{"compound": "hydrogenated amorphous silicon, with 10% H (modelled as H12Si108)", "system": "reaction Si-H + H2S → Si-SH + H2 of one molecule with one Si-H bond, at one 1.49 Å bond picked as typical, with the attacked Si bonded to 1 H and 3 Si, and the leaving H to 1 Si", "method": "r2SCAN+rVV10", "remark": "barely checked against measurements; a learned potential made the glass; other bonds change too; some cells of the glass have a lower form; probably about 0.2 eV too low, to judge by coupled cluster on molecules", "saddle-point energy (isolated molecule + pristine glass taken as zero) [eV]": 2.00}
{"compound": "Mo3Al", "space_group": "Pm-3n", "system": "vacancy-mediated migration of Pd, on the Mo sublattice, in a pair with one Mo vacancy", "method": "r2SCAN", "remark": "this method missed its lab check; an upper bound", "diffusion activation energy at constant vacancy concentration [eV]": 2.45}
{"compound": "otherwise clean Si(001)-2×1, strained by +3.0% in its plane", "system": "reaction SiH3* → SiH2* + H* (decomposition of an adsorbed fragment; the group's H moves to a surface Si atom that is two bonds from its site) at the two atoms of one dimer (Si-SiH3 and Si-H), 2.51 nm² cell", "method": "RPBE//r2SCAN+rVV10", "remark": "r2SCAN+rVV10 missed its lab check on barriers; a bare dimer is flat rather than buckled in some state; a spin crossing wasn't calculated; on this stretched face a flat dimer may be lower", "highest minimum-to-saddle barrier [eV]": 1.12}
{"compound": "ferroelectric LiTaO3", "system": "Nb substitutional on Li", "method": "DD-RSH-CAM", "ZPL energy for hole capture by the +3 charge state [eV]": 4.41, "relaxation energy for hole capture in charge state +3 [eV]": 1.31, "⟨ħω⟩ (h⁺ capture, initial q = +3) [meV]": 76, "lower bound on the Huang–Rhys factor S for hole capture in charge state +3": 17.4, "classical energy barrier for hole capture by multiphonon emission at charge +3 [eV]": 1.83, "emission peak energy for radiative hole capture in charge state +3 [eV]": 3.10}
{"compound": "EtOH adsorbed on bare monoclinic ZrO2(001)", "system": "undissociated, 0.93 molecules/nm²", "method": "r2SCAN+rVV10", "remark": "the surface is metastable, as it has a lower form; at best metastable, as a reacted form is lower in r2SCAN+rVV10", "net Bader charge of the adsorbate [e]": 0.03, "adsorption-induced vacuum level shift [eV]": -0.82}
{"compound": "reaction SiH2Cl2* → SiH2Cl* + Cl* on Si-terminated MnP-type RhSi(011) (axes b < a < c) precovered with 8.8 Cl per nm²", "system": "in-plane cell area 1.58 nm²", "method": "harmonic transition-state theory on RPBE//rev-vdW-DF2", "remark": "the reactant is unbound in this method, so this means little", "log10 of the rate constant of the forward reaction in s⁻¹ at 200 °C": -17.9, "log10 of the rate constant of the forward reaction in s⁻¹ at 300 °C": -12.7, "log10 of the rate constant of the forward reaction in s⁻¹ at 400 °C": -9.1}
{"compound": "α-Ga2O3 (R-3c) with Hf on 1.56% of the Ga sites (6.5×10²⁰ cm⁻³)", "system": "periodic array of neutral dopants, at the undoped r2SCAN lattice, no spin-orbit coupling", "method": "TASK on r2SCAN geometries", "remark": "not checked against measurements", "Fermi energy measured from the bottom of the conduction band for rigid filling of the undoped host bands with as many electrons [eV]": 0.822, "density of states at EF with the host bands unperturbed and EF shifted to give the same electron concentration [per eV per cm³]": 1.4e+21}
{"compound": "gaseous Ni(OH)", "system": "name: hydroxonickel", "method": "binary-encounter-Bethe (BEB) theory on G0W0 levels//ωB97X-D3(BJ)", "remark": "not checked against measurements", "total electron impact ionisation cross-section at 10 eV [Å²]": 0.149, "total electron impact ionisation cross-section at 12 eV [Å²]": 0.609, "total electron impact ionisation cross-section at 15 eV [Å²]": 1.41, "total electron impact ionisation cross-section at 20 eV [Å²]": 2.65, "total electron impact ionisation cross-section at 30 eV [Å²]": 4.29, "total electron impact ionisation cross-section at 50 eV [Å²]": 5.91}
{"compound": "thermal ALD of CuAl2 on Al/Cu-terminated θ-CuAl2(101) from Cu(hfac)(cod), then Al(CH3)3, then H2", "system": "doses: 10 Pa for 2 s then 100 Pa for 10 s then 100 Pa for 10 s, with 5 s purges, cod: 1,5-cyclooctadiene, hfac: hexafluoroacetylacetonate", "method": "a mean-field microkinetic model on optB88-vdW//rev-vdW-DF2 (worse than guessing on published processes)", "remark": "this model missed its lab check; the precursor already loosens a ligand as it lands; the model has no sink for the precursor's carbon, so any that stays limits growth; saturation is unsure, as dense layers rebuild the surface; no growth of CuAl2, with solid C favoured; that may be false, as this functional puts deposition too far uphill; not yet steady", "net growth per cycle (GPC) of Al at 200 °C [atoms/nm²]": -0.028, "net growth per cycle (GPC) of Cu at 200 °C [atoms/nm²]": -0.011}
{"compound": "amorphous Ga-Zn-O with Ga:Zn = 2:1", "system": "O atom (neighbours Ga at 1.83 Å (which has 4 O), Zn at 1.89 Å (3 O), Zn at 2.06 Å (4 O); 3.32 Å from the defect) at an O vacancy (charge 0; the missing O was bonded to 2 Ga and 1 Zn; nearest metals Ga at 1.2 Å, Ga at 1.5 Å, Zn at 2.7 Å, Ga at 3.5 Å and Zn at 3.6 Å), broadening = 1 eV, energy calibrated to expt. ZnO peak", "method": "r2SCAN with half a core hole", "remark": "not checked against measurements; a learned potential made the glass; includes a lasting rearrangement of the glass", "O K-edge XANES peak height (absolute cross section, peak 1 of 4) [Mb]": 0.88, "σ_peak (O K-edge, 2nd of 4 peaks) [Mb]": 0.93, "O K-edge XAS peak height (absolute cross section, 3rd of 4 peaks) [Mb]": 1.15, "O K-edge XAS intensity at the top of peak 4 of 4 (as a cross section) [Mb]": 0.51}
{"compound": "α-Al2O3", "space_group": "R-3c", "system": "Pt substitutional on Al, charge -1, spin 1, about C3 symmetry, nucleus: Pt with 6 O at 2.09 to 2.22 Å, part of the defect and with the most spin", "method": "HSE06", "remark": "transition-metal guests' couplings missed their lab check; much of the isotropic part may be the PAW potential's error; the orbital term is left out, and may be large", "¹⁹⁵Pt isotropic hyperfine constant [MHz]": -1427}
{"compound": "vapor-phase conversion of Ti(CH3)Cl3 to Ti((CH3)3CNH)Cl3 by protonolysis with (CH3)3CNH2 (byproduct CH4)", "method": "transition-state theory with Eckart tunneling on ωB97M-V//ωB97X-D3(BJ)", "remark": "this method missed its lab check on rates", "log10 of the fraction of collisions leading to reaction at 100 °C (high-pressure limit)": -15.7, "log10 of the fraction of collisions leading to reaction at 200 °C (high-pressure limit)": -14.0, "log10 of the fraction of collisions leading to reaction at 300 °C (high-pressure limit)": -12.7, "log10 of the fraction of collisions leading to reaction at 400 °C (high-pressure limit)": -11.8}
{"compound": "4H-SiC", "system": "vanadium substitutional on Si neighboring a native C interstitial, 4H polytype, charge -1, on the Si site with 4 C at 1.88 to 1.89 Å and the C site with 4 Si at 1.89 Å, atom: C with 3 Si at 1.81 to 1.83 Å and 1 V at 2.01 Å, 2.0 Å from the defect", "method": "HSE06 ΔSCF on r2SCAN geometries", "remark": "such values missed their lab check", "ΔEB(C 1s) relative to the same site in the perfect lattice [eV]": -1.40, "C 1s core-level binding energy shift relative to the average over C sites in the perfect crystal [eV]": -1.43}
{"compound": "GaP", "system": "Te substitutional on P neighboring a P-site vacancy, charge +1, spin 1/2, about C1 symmetry, nucleus: Ga with 3 P at 2.37 to 2.38 Å, with the most spin", "method": "PBEsol on HSE06 geometries", "remark": "this charge is never the stable one", "Voronoi atomic spin population ρ [electrons]": 0.327}
{"compound": "monoclinic HfO2", "space_group": "P21/c", "system": "Lu on Hf's site next to a vacancy of O, charge +1, on the O site with 3 Hf at 2.04 to 2.14 Å, atom: Lu with 6 O at 2.13 to 2.27 Å, part of the defect", "method": "HSE06 ΔSCF on r2SCAN geometries", "remark": "such values missed their lab check, which had only other elements", "Lu 4d BE shift referenced to the lutetium-on-hafnium defect with charge -1 [eV]": 0.92}
{"compound": "hexagonal La2O3", "system": "Fe substitutional on La", "method": "HSE06", "remark": "less sure for a partly filled d or f shell; r2SCAN misplaces the host's 4f levels; the host's gap may be too narrow; this method missed its lab check", "(+3/+2) CTL above the VBM [eV]": 0.52, "(+3/+2) CTL below the CBM [eV]": 4.71, "(+2/0) CTL above the VBM [eV]": 0.73, "(+2/0) CTL below the CBM [eV]": 4.50, "(0/−1) CTL above the VBM [eV]": 3.12, "(0/−1) CTL below the CBM [eV]": 2.11}
{"compound": "aqueous-phase oxidation of SiF2-Si at its Si-Si bond (edge site, H-passivated Si10 cluster, (100) model) by peracetic acid with HF", "system": "nonconcerted oxidation, 3 additional explicit H₂O, 1 M preformed etchant complex", "method": "ωB97M-V/SMD//B3LYP-D4", "remark": "this method missed its lab check", "gas-phase electronic contribution to the activation free energy at 25 °C [kJ mol⁻¹]": -0.1, "implicit-solvent correction to the activation free energy at 25 °C [kJ mol⁻¹]": -2.9, "ZPE part of the Gibbs barrier (25 °C) [kJ mol⁻¹]": 0.5, "thermal enthalpy term in the activation free energy at 25 °C [kJ mol⁻¹]": -1.1, "contribution of the entropy of activation to ΔG‡ at 25 °C (−TΔS‡) [kJ mol⁻¹]": 61.3}
{"compound": "interstitial O near the interface of amorphous HfO2 on amorphous SiO2", "system": "2.1 Å into the amorphous HfO2 from interface 2, bonded to 1 Hf + 1 Si at charge 0, bonded to 2 Hf + 1 Si at charge -2", "method": "r2SCAN", "remark": "one site in one model; shallow levels aren't counted; the defect moves or rebonds away from this site; its depth differs with its charge", "stable defect charge at EF − EV = 0, with EV that of a-HfO2 [e]": 0.00, "equilibrium charge state at EF = EC in a-HfO2 [e]": -2}
{"compound": "C_Si–H complex near the SiO2/Si(001) interface (model 3)", "system": "in the silicon, 3.6 Å away from interface 1", "method": "HISS", "remark": "one site in one model; not checked against measurements", "reaction energy ΔE for passivation with a reservoir of H2 molecules (Fermi level in the middle of the silicon band gap, negative when exothermic) [eV]": -0.06}
{"compound": "InAlP2 (P-4m2) with Mg on 6.25% of the In sites (6.8×10²⁰ cm⁻³)", "system": "ordered alloy, periodic array of neutral dopants, at the undoped r2SCAN lattice, no spin-orbit coupling", "method": "TASK on r2SCAN geometries", "remark": "not checked against measurements", "VBM shift upon doping, with host-core alignment [eV]": 0.040, "spectral weight PKm(k) of the valence band edge state [%]": 98, "magnesium character of the valence band edge [%]": 0.3, "doping-induced conduction band edge shift (aligned at the host cores) [eV]": 0.060, "retained spectral weight at the conduction band minimum (CBM) [%]": 99, "Mg character of the CBM [%]": 0.3}
{"compound": "Ag", "space_group": "Fm-3m", "system": "one nitrogen atom captured by a single vacancy, equilibrated vacancies, P_N2 = 1 bar, provided no compound phase forms", "method": "PBEsol on rescaled r2SCAN geometries", "remark": "not checked against measurements; a site further from the vacancy may bind it more", "log₁₀ solubility of N (N/host atomic ratio) at 100 °C": -53.3, "log₁₀ solubility of N (N/host atomic ratio) at 400 °C": -31.0, "log₁₀ solubility of N (N/host atomic ratio) at 800 °C": -20.5}
{"compound": "amorphous phase of In-Ga-Zn-O with 5:1:6 cation stoichiometry", "system": "O atom (bonded to 1 In and 3 Zn; 2.65 Å from the defect) at interstitial H (charge -1; as a hydroxyl; nearest metals Zn at 2.3 Å, Zn at 2.4 Å, Zn at 2.5 Å, In at 2.9 Å and Zn at 2.9 Å)", "method": "HSE06 on r2SCAN geometries", "remark": "such values missed their lab check; a learned potential made the glass; it may ionize in a larger cell; metals trap two of the electrons, and in HSE06 such forms are almost never as stable as charge +1; includes a lasting rearrangement of the glass", "oxygen-17 quadrupolar coupling C_Q [MHz]": -1.45}
{"compound": "(101) surface of α-cristobalite SiO2 with 4.9 Q³ silanols/nm²", "system": "band of the O-H stretch of hydrogen-bonded OH bonded to Si (the higher in wavenumber of 2 such; one mode per cell) at the reacting site after the step O-SiMe3* + SiH(NMe2)3 → O-SiH(NMe2)2* + SiMe3(NMe2) (earlier: SiMe3(NMe2) binds at O-H and loses NMe2 as HNMe2), in-plane cell area of 1.6 nm²", "method": "r2SCAN+rVV10", "remark": "such values missed their lab check in r2SCAN+rVV10; the product may have lower forms", "ν̃_harm [1/cm]": 3551, "vibrational wavenumber in the harmonic approximation with hydrogen exchanged for deuterium [1/cm]": 2588}
{"compound": "the aqueous oxidation of the Si-H bond of Si-H on the dimer of a nine-atom cage cut from Si(100) and capped with H (a cluster model of silicon) by ClO⁻", "system": "3 further explicit waters, etchant at 1 mol/L, multistep oxidation", "method": "ωB97M-V/C-PCM//B3LYP-D4", "remark": "this method missed its lab check; the change with temperature is unreliable; only the oxidant's O transfer was searched, and its Cl transfer may be much faster", "log10(k_Eyring/s⁻¹) per bond at 80 °C with 1 mol/L etchant": -1.7}